{"compound": "SnScY₂C", "space_group": "P4/mmm, No. 123", "method": "r2SCAN meta-GGA", "mean imaginary dielectric constant ε₂ due to interband transitions at wavelengths of 800 to 2500 nm": 11}
{"compound": "SrFe₂(PO₄)₂·2H₂O", "space_group": "C2/m, No. 12", "method": "r2SCAN+U", "mean atoms-in-molecules (AIM) basin volume for Sr [Å3]": 17.4, "mean atoms-in-molecules (AIM) basin volume for Fe [Å3]": 9.4, "mean atoms-in-molecules (AIM) basin volume for H [Å3]": 1.5, "mean atoms-in-molecules (AIM) basin volume for P [Å3]": 2.8, "mean atoms-in-molecules (AIM) basin volume for O [Å3]": 14.2}
{"compound": "Ru₃LaBa₄O₁₂", "space_group": "C2/m, No. 12", "method": "r2SCAN meta-GGA", "46 component of the elastic stiffness tensor in Voigt notation [GPa]": 2.9}
{"compound": "ZnCuPtHf", "space_group": "F-43m, No. 216", "method": "r2SCAN meta-GGA", "11 component of the elastic stiffness tensor in Voigt notation [GPa]": 185, "12 component of the elastic stiffness tensor in Voigt notation [GPa]": 160, "44 component of the elastic stiffness tensor in Voigt notation [GPa]": 40.1}
{"compound": "Ba2Ca2P2S", "space_group": "I4/mmm", "method": "r2SCAN+rVV10", "nearest-neighbour bond length d(Ca–S) [angstrom]": 2.53, "nearest-neighbour bond length d(Ba–S) [angstrom]": 3.06, "nearest-neighbour bond length d(Ba–P) [angstrom]": 3.25}
{"compound": "CdBiKCl₆", "space_group": "P-31c, No. 163", "method": "r2SCAN+rVV10", "energy above the convex hull [meV/atom]": 20, "cohesive energy E_c [eV per atom]": 2.95, "crystal density [g cm⁻³]": 3.50, "formation energy E_f calculated with spin–orbit coupling (SOC) [eV per atom]": -1.495}
{"compound": "Ag₄BaGe", "space_group": "Cmcm, No. 63", "method": "r2SCAN meta-GGA", "ħω_p [eV]": 2.77, "root-mean-square Fermi velocity [×10⁵ m/s]": 4.93, "ρ_0 × λ [×10⁻¹⁶ Ω m²]": 33.6, "lowest Drude plasma frequency [eV]": 2.37, "ħω_p (max) [eV]": 2.98, "best-axis ρλ [×10⁻¹⁶ Ω m²]": 29.7}
{"compound": "NiCuKF₆", "space_group": "Ima2, No. 46", "method": "r2SCAN+U", "net magnetization [μ_B/atom]": 0.0}